Hg3Zn2Te5 (C2), Cd substituting for Hg (site 2 of 2), 1 in 9
functional: MACE-MPA-0 (machine-learned potential)
substitution energy: -0.6 eV